C14 Be2V in P6_3/mmc, hexagonal / PBEsol / phonon resistivity ρ_ph perpendicular to c at room temperature: 41.93 μΩ-cm / phonon-induced electrical resistivity in the c direction at room temperature: 21.34 μΩ-cm / λ_ep: 0.161 / electron mean free path at room temperature: 8.630 nm
Ti2NbZn3 in P4/mmm / r²SCAN / phonon resistivity ρ_ph perpendicular to c at room temperature: 21.53 μΩ-cm / phonon-induced electrical resistivity in the c direction at room temperature: 42.86 μΩ-cm / λ_ep: 0.449 / electron mean free path at room temperature: 5.345 nm
Si4C3Ge in P-43m, cubic, (001) plane strained biaxially by -1.5% / PBEsol / phonon resistivity ρ_ph perpendicular to c at room temperature: 39.25 μΩ-cm / phonon-induced electrical resistivity in the c direction at room temperature: 40.75 μΩ-cm / λ_ep: 0.241 / electron mean free path at room temperature: 13.08 nm
BaAl2PtSi in I4mm, tetragonal / r²SCAN / phonon resistivity ρ_ph perpendicular to c at room temperature: 18.82 μΩ-cm / phonon-induced electrical resistivity in the c direction at room temperature: 44.59 μΩ-cm / λ_ep: 0.434 / electron mean free path at room temperature: 7.269 nm